Simulation summary

α-Al<sub>2</sub>O<sub>3</sub>, Ag at an interstitial site (Ag<sub>i</sub>), spin magnetic moments of 1 and 0 μB in charge states +2 and +1, respectively | DD-r2SCAN (remark: the same atoms are lower as another defect) | generalised configuration coordinate offset ΔQ between the +2 and +1 charge states: 1.40 amu^½ Å | max. atomic displacement, +2/+1: 0.11 Å
4H-SiC [P6<sub>3</sub>mc], Ir at the Si position (Ir<sub>Si</sub>), 4H crystal, hexagonal (h) silicon lattice site, Q = 0, electron spin 1/2, roughly Cs defect geometry | HSE06 hybrid DFT | integrated spin density summed over all C sites: 0.40 electrons | integrated spin density summed over all Ir sites: 0.40 electrons | integrated spin density summed over all Si sites: 0.21 electrons
an O vacancy with added H near the interface of amorphous Al2O3 on β-Ga2O3(-201), 6.0 Å into the β-Ga2O3 from interface 1 | r2SCAN meta-GGA (remark: one site in one model; the passivant doesn't stay bonded at the defect; its depth differs with its charge; not checked against measurements) | binding energy (positive if bound) relative to a free H atom (Fermi level at the VBM of β-Ga2O3): 4.11 eV | binding energy (positive if bound) relative to a free H atom (Fermi level at mid-gap of β-Ga2O3): 2.60 eV
Nb<sub>2</sub>N [P-31m], Sn at an interstitial site (Sn<sub>i</sub>) | PBEsol on r2SCAN geometries (remark: not checked against measurements; a lower, disordered structure isn't counted; it pushes an atom of N off its site) | E<sub>sol</sub>(Sn) vs. bulk Sn: 8.47 eV
zircon-type ZrSiO<sub>4</sub>, W at the Zr position (W<sub>Zr</sub>) | HSE06 hybrid DFT | shortest W–O separation, defect charge -1: 2.10 Å | off-center displacement of W (charge state -1): 0.35 Å
reconstructed bare monoclinic HfO<sub>2</sub>(001) with O then replaced by 2 F at 5.7 per nm², recoil ejection of HfF from the surface, outward normal recoil of the whole HfF group, 3 Hf-O and 3 Hf-F bonds to the surface, Hf 1.69 Å below the highest atom, 1.06 nm² cell at 0 K | HSE06 on r2SCAN geometries (remark: not checked against measurements) | unrelaxed removal energy of neutral HfF (all atoms fixed): 21.08 eV
diamond (Fd-3m) with Te on 0.781% of the C sites (1.4×10²¹ cm⁻³), periodic array of neutral dopants, at the undoped r2SCAN lattice, site symmetry 3m | r2SCAN meta-GGA (remark: not checked against measurements; another form is close in energy, and other methods may prefer it) | average bond length around Te: 1.915 Å | shortest distance from Te to an atom in its first coordination shell: 1.902 Å | maximum nearest-neighbour distance of Te: 1.955 Å | displacement of the Te atom from its ideal lattice site: 0.24 Å | average first-nearest-neighbor (1NN) distance at the host site prior to substitution: 1.541 Å | theoretical energy gap change attributable purely to doping-induced lattice strain: -0.062 eV
Al vacancy near the SiO<sub>2</sub>/polar-Al<sub>0.25</sub>Ga<sub>0.75</sub>N interfaces, 3.9 Å into the Al0.25Ga0.75N from interface 2, the N face, (000-1), of Al0.25Ga0.75N against SiO2, at a site bonded to 4 N, Fermi level at the VBM of Al0.25Ga0.75N, against fcc Al | r2SCAN meta-GGA (remark: one site in one model; not converged with the cell's size; an unsure charge correction; not checked against measurements) | formation energy of the defect with charge q = -3: 13.28 eV
pristine (0001) surface of hexagonal La<sub>2</sub>O<sub>3</sub>, ordered monolayer of the alcohol C8H18O (R-OH → RO* + H*, R = octyl, H* on a surface anion), areal density 2.99 nm⁻², 2-molecule supercell | rev-vdW-DF2 (remark: this kind of calculation missed its lab check; such tilts were far too large; includes a rearrangement of the surface) | average angle between the molecular tails and the surface normal: 59 °
the aqueous oxidation of the Si-Si bond of SiF3-SiH2F (a cluster model of silicon) by H2O2, 3 further explicit waters, etchant at 1 mol/L, multistep oxidation | ωB97M-V/C-PCM//B3LYP-D4 (remark: this method missed its lab check) | Gibbs free energy of the reactant complex relative to the separated reactants at 25 °C: 14.3 kJ mol⁻¹ | activation free energy from the separated reactants to the first transition state (Si–O bond formation) at 25 °C: 20.6 kJ mol⁻¹ | Gibbs energy at 25 °C of intermediate 1 (bond not yet cleaved) with respect to the infinitely separated reactants: 8.9 kJ mol⁻¹ | Gibbs free energy of the second transition state (H transfer) relative to the separated reactants at 25 °C: 20.6 kJ mol⁻¹ | free energy of the second intermediate with respect to the isolated reactants, bond unbroken, 25 °C: 23.3 kJ mol⁻¹ | Gibbs energy of the third transition state relative to the separated reactants (2 Si-O bonds form, Si-Si breaks, O-O breaks and H transfer, 25 °C): 47.2 kJ/mol
the reaction Rh(C2H4)2(acac)* → Rh(CH3C(O)CHC(CH2)O)(C2H4)2* + H* on Rh(111) precovered with 7.6 CO per nm², 1.57 nm² cell, acac: acetylacetonate | harmonic transition-state theory on r2SCAN+rVV10//rev-vdW-DF2 (remark: the same calculation in rev-vdW-DF2 missed its lab check on clean surfaces' barriers; the slab's lower magnetic state isn't used; may be too fast, as any rise to the separated fragments isn't counted) | log₁₀ of the forward rate constant k<sub>f</sub> (s⁻¹) at 200 °C: 8.0 | log₁₀ of the forward rate constant k<sub>f</sub> (s⁻¹) at 300 °C: 8.9 | log₁₀ of the forward rate constant k<sub>f</sub> (s⁻¹) at 400 °C: 9.5
bare Si0.5Ge0.5(100), with buckled dimers (p(2×2)), N atom (bonded to 2 C and Si, and to Si of the surface) of intact adsorbed SiMe3(NMe2), coverage 0.82 per nm² | PBEsol ΔSCF on r2SCAN+rVV10 geometries (remark: not checked against measurements; one random arrangement of the alloy) | N 1s binding energy shift vs. N bound to 2 C and Si in gas-phase DMATMS: 1.43 eV
hydroxyl-covered monoclinic ZrO<sub>2</sub>(-111) with a bridging OH density of 4.5 × 10¹⁴ cm⁻², surface O atom (bonded to Zr, and to Ga of the adsorbate; accepting an H bond from O; 0.3 Å above the adsorbate-free surface's top heavy atom) beside the adsorbed product of the step O-H* + GaMe3 → O-GaMe2* + CH4, adsorption density 0.75 nm⁻² | r2SCAN on r2SCAN+rVV10 geometries (remark: the product may have lower forms) | net Bader charge of the oxygen atom in the ground state: -1.26 e | final-state partial charge on O from Bader analysis, including the charge of the core hole: -0.76 e
Mg interstitial in a-Pd<sub>80</sub>Si<sub>20</sub>, largest-void insertion with ionic relaxation, mean of the per-site values | r2SCAN meta-GGA (remark: this method missed its lab check; a learned potential made the glass; other atoms move most in some hops; single hops understate the barrier to diffusion) | lowest hopping barrier (single jump): 0.89 eV
N dopant on the O site at the 180° (010) domain wall in orthorhombic Pca2_1 ZrO<sub>2</sub>, 4-coordinate O site, defect at (0.25, 0.25, 0.25) of the nonpolar prototype cell, charge state -1, one per 54 Å² of a wall that preserves the tetragonal pattern and polar-layer registry | LDA on r2SCAN+rVV10 geometries (remark: not checked against measurements; uncorrected for its images' field, which can attract the wall) | defect-to-DW binding energy (positive means attraction): -0.001 eV | absolute difference in defect energy between the two domains: 0.002 eV
Mg-substituted 3C-SiC (F-43m, 1.56% of the Si sublattice, dopant concentration 7.6×10²⁰ cm⁻³), periodic dopants in the neutral charge state, lattice vectors of the r2SCAN-relaxed undoped host, spin-orbit effects omitted | TASK on r2SCAN geometries (remark: not checked against measurements) | doped-to-pristine valence band velocity ratio with band folding removed, at the level reached by one hole per dopant: 0.82 | fraction of spectral weight preserved in the unfolded valence band at the energy that one hole per impurity atom would reach: 65 % | valence-band weight on Mg at the depth one hole per dopant would empty the band to: 1.2 % | valence-band character on the replaced host atom in the undoped crystal at the one-hole-per-dopant Fermi level: 0.4 %